DFT results

crystal & symmetry & system & theory & remark & result \\
\hline
cubic Y$_2$O$_3$ & Ia$\bar{3}$ & Sn substitutional on Y, 6-coordinate Y site, mean Y–O bond length 2.28 Å, spin-only moments 0 μB (charge +1) and 1 μB (charge 0) & DD-r²SCAN & one charge is never the lowest (negative U); such values missed their lab check & Franck-Condon photoionization energy for electron release from charge 0 3.34 eV \\
cubic In$_2$O$_3$ & - & Se substitutional on O, overall spin moment 1 μB when the defect charge is +3, 0 μB when it is +2, metastable arrangement when it is +3 & DFT-r2SCAN & it has rearranged away from the named sites; one charge is never the lowest (negative U); one charge would lose its carrier to a band; the host also self-traps holes; such energies were too low in their lab check & vertical optical transition energy for hole ionization at q = +3 0.09 eV \\
alpha-quartz SiO2 & P3221 & Sn on Si's site next to a vacancy of Si, net spin 0 μB at charge -2 and 1 μB at charge -3 & DD-r²SCAN & the same atoms are lower as another defect; a lower electronic state was found; it has rearranged away from the named sites; one charge is never the lowest (negative U); an unsure charge correction; such values missed their lab check & Franck-Condon photoionization energy for electron release from charge -3 8.70 eV; vertical PL energy, valence band hole captured by the defect at q = -3 1.89 eV \\
HfZrO$_4$ & Pc & Si substitutional on Hf, overall spin moment 0 μB when the defect charge is 0, 1 μB when it is -1, metastable arrangement when it is 0 & HISS & such values missed their lab check & Franck-Condon photoionization energy for electron release from charge -1 3.32 eV \\
monoclinic Ga$_2$O$_3$ & - & Pb substitutional on Ga, 6-coordinate Ga site, mean Ga–O bond length 2.00 Å, spin-only moments 0 μB (charge +1) and 1 μB (charge 0) & DD-r²SCAN & one charge is never the lowest (negative U); such values missed their lab check & Franck-Condon photoionization energy for electron release from charge 0 2.75 eV \\
hexagonal La2O3 & P-3m1 & C on O's site, net spin 1 μB at charge +5 and 0 μB at charge +4, in a metastable form at charge +5 & DFT-r2SCAN & it has rearranged away from the named sites; one charge is never the lowest (negative U); an unsure charge correction; one charge would lose its carrier to a band; the host also self-traps holes; such energies were too low in their lab check & vertical optical transition energy for hole ionization at q = +5 1.42 eV \\
tetragonal SrTiO3 & I4/mcm & Au on Ti's site, net spin 0 μB at charge +1 and 1 μB at charge 0 & DFT-r2SCAN & one charge is never the lowest (negative U); depends on the cell's size; may include a distortion of the host itself; such energies were too low in their lab check & Franck-Condon photoionization energy for electron release from charge 0 2.03 eV; vertical PL energy, valence band hole captured by the defect at q = 0 0.27 eV \\
monoclinic ZrO$_2$ & - & C substitutional on O, O sublattice position coordinated by 4 Zr atoms, mean separation 2.21 Å, total spin magnetization 0 μB (charge state 0), 1 μB (charge state -1), metastable state of the 0 defect & DD-r²SCAN & one charge is never the lowest (negative U); a lower electronic state was found; such values missed their lab check & Franck-Condon photoionization energy for electron release from charge -1 4.98 eV \\
m-HfO$_2$ & - & pair made of an interstitial F atom and a Ca substitutional on Hf, overall spin moment 1 μB when the defect charge is -2, 0 μB when it is -3, metastable arrangement when it is -2 & DFT-r2SCAN & one charge is never the lowest (negative U); the host also self-traps holes; such energies were too low in their lab check & vertical optical transition energy for hole ionization at q = -2 2.75 eV \\
h-BN & - & antisite N on the B sublattice, total magnetic moment 0 μB for q = 0 and 1 μB for q = -1 & HISS & a lower electronic state was found; the same atoms are lower as another defect; such values missed their lab check & Franck-Condon photoionization energy for electron release from charge -1 3.32 eV; vertical PL energy, valence band hole captured by the defect at q = -1 2.94 eV \\
zinc-blende InP & - & Ru substitutional on In, total magnetic moment 1 μB for q = 0 and 2 μB for q = -1 & DFT-r2SCAN & one charge would lose its carrier to a band; such energies were too low in their lab check & Franck-Condon photoionization energy for electron release from charge -1 0.09 eV; vertical PL energy, valence band hole captured by the defect at q = -1 0.94 eV \\
sphalerite-type CdTe & - & Sb substitutional on Cd, total magnetic moment 0 μB for q = +1 and 1 μB for q = 0 & DFT-r2SCAN & such energies were too low in their lab check & Franck-Condon photoionization energy for electron release from charge 0 0.77 eV; vertical PL energy, valence band hole captured by the defect at q = 0 0.40 eV \\
rutile SnO$_2$ & P4$_2$/mnm & C substitutional on O, spin moment 0 μB at q = +4, 1 μB at q = +3, metastable structure at q = +4 and +3 & DFT-HSE06 & it has rearranged away from the named sites; one charge is never the lowest (negative U); the same atoms are lower as another defect; such energies were too low in their lab check & Franck-Condon photoionization energy for electron release from charge +3 2.32 eV; vertical PL energy, valence band hole captured by the defect at q = +3 0.54 eV \\
wurtzite ZnO & P6$_3$mc & pair made of an O monovacancy and a Ga substitutional on Zn, overall spin moment 0 μB when the defect charge is +3, 1 μB when it is +2, metastable arrangement when it is +2 & DD-r²SCAN & one charge is never the lowest (negative U); the pair isn't bound at some charges; such values missed their lab check & Franck-Condon photoionization energy for electron release from charge +2 2.34 eV; vertical PL energy, valence band hole captured by the defect at q = +2 1.01 eV \\
β-Si3N4 & P63/m & Ge on Si's site next to Hf on Si's site, net spin 1 μB at charge -1 and 0 μB at charge -2, in a metastable form at charge -2 & HISS & one charge is never the lowest (negative U); such values missed their lab check & Franck-Condon photoionization energy for electron release from charge -2 2.62 eV; vertical PL energy, valence band hole captured by the defect at q = -2 4.00 eV \\
wurtzite BeO & P6$_3$mc & F substitutional on O, total magnetic moment 0 μB for q = -1 and 1 μB for q = -2 & DFT-r2SCAN & one charge is never the lowest (negative U); one charge would lose its carrier to a band; such energies were too low in their lab check & Franck-Condon photoionization energy for electron release from charge -2 1.87 eV; vertical PL energy, valence band hole captured by the defect at q = -2 6.69 eV \\
diamond cubic Si & Fd$\bar{3}$m & pair made of an interstitial O atom and an interstitial F atom, overall spin moment 1 μB when the defect charge is 0, 0 μB when it is -1, metastable arrangement when it is -1 & DD-r²SCAN & one charge is never the lowest (negative U); one charge would lose its carrier to a band; such values missed their lab check & Franck-Condon photoionization energy for electron release from charge -1 0.11 eV; vertical PL energy, valence band hole captured by the defect at q = -1 1.04 eV \\
C & Fd-3m & Cl on C's site, net spin 2 μB at charge -1 and 1 μB at charge -2 & HISS & such values missed their lab check & Franck-Condon photoionization energy for electron release from charge -2 0.39 eV; vertical PL energy, valence band hole captured by the defect at q = -2 5.63 eV \\
InGaZnO$_4$ & P2/m & pair made of antisite Zn on the Ga sublattice and a N substitutional on O, ordered cation arrangement, at the O site with 1 Ga and 3 In nearest neighbours, mean distance 2.15 Å, net magnetization 1 μB in charge state +3 and 2 μB in charge state +2, metastable structure in charge state +2 & DD-r²SCAN & it has rearranged away from the named sites; an unsure charge correction; such values missed their lab check & Franck-Condon photoionization energy for electron release from charge +2 1.84 eV; vertical PL energy, valence band hole captured by the defect at q = +2 2.24 eV \\
3C-SiC & F-43m & interstitial C, net spin 1 μB at charge +1 and 2 μB at charge 0 & DFT-r2SCAN & the spin is unsure; such energies were too low in their lab check & Franck-Condon photoionization energy for electron release from charge 0 0.84 eV; vertical PL energy, valence band hole captured by the defect at q = 0 0.88 eV \\
anatase TiO$_2$ & I4$_1$/amd & Ni substitutional on Ti, total magnetic moment 1 μB for q = +1 and 0 μB for q = 0 & DFT-r2SCAN & the same atoms are lower as another defect; the host also self-traps holes; such energies were too low in their lab check & vertical optical transition energy for hole ionization at q = +1 1.26 eV \\
α-Al2O3 & R-3c & Ga on Al's site next to a vacancy of O, net spin 1 μB at charge -1 and 0 μB at charge -2 & DFT-HSE06 & such energies were too low in their lab check & Franck-Condon photoionization energy for electron release from charge -2 2.32 eV; vertical PL energy, valence band hole captured by the defect at q = -2 5.79 eV \\
Si2N2O & Cmc21 & Sb on Si's site, net spin 1 μB at charge -2 and 0 μB at charge -3, in a metastable form at charge -3 & DFT-r2SCAN & one charge is never the lowest (negative U); the same atoms are lower as another defect; such energies were too low in their lab check & Franck-Condon photoionization energy for electron release from charge -3 1.91 eV; vertical PL energy, valence band hole captured by the defect at q = -3 3.72 eV \\
CuAu-I ordered InGaAs$_2$ & P$\bar{4}$m2 & Ti substitutional on Ga, total magnetic moment 0 μB for q = +1 and 1 μB for q = 0 & DFT-r2SCAN & one charge would lose its carrier to a band; such energies were too low in their lab check & Franck-Condon photoionization energy for electron release from charge 0 0.11 eV; vertical PL energy, valence band hole captured by the defect at q = 0 0.19 eV \\